DFT results

Calculations on 3C-SiC (space group F-43m) doped with 1.5×10²¹ cm⁻³ Zn occupying 3.12% of the C sites (periodic array of neutral dopants, at the undoped r2SCAN lattice, no spin-orbit coupling) with r2SCAN (remark: not checked against measurements; the valence band edge is ill-defined) yield a calculated mean height above the valence band edge of the minority-spin impurity band in the forbidden gap of 1.58 eV, a calculated lower edge of the minority-spin impurity band in the gap relative to the VBM of 1.45 eV, a calculated in-gap IB maximum, E_max − E_v (minority spin) of 1.88 eV, a filling fraction of the minority-spin dopant-induced band in the bandgap of 90 %, a weight of the minority-spin in-gap impurity states on the Zn site of 27 % and a contribution from the neighbours of Zn to the impurity band in the band gap (minority spin) of 30 %. Calculations on HfS2 (P-3m1) with P on 2.08% of the S sites (6.2×10²⁰ cm⁻³) (bulk layered crystal, periodic array of neutral dopants, at the undoped r2SCAN+rVV10 lattice, no spin-orbit coupling) with LAK on r2SCAN+rVV10 geometries (remark: not checked against measurements; the valence band edge is ill-defined) yield a calculated mean height above the valence band edge of the minority-spin impurity band in the forbidden gap of 0.66 eV, a calculated lower edge of the minority-spin impurity band in the gap relative to the VBM of 0.60 eV, a calculated in-gap IB maximum, E_max − E_v (minority spin) of 0.70 eV, a filling fraction of the minority-spin dopant-induced band in the bandgap of 0.0 %, a weight of the minority-spin in-gap impurity states on the P site of 35 % and a contribution from the neighbours of P to the impurity band in the band gap (minority spin) of 23 %.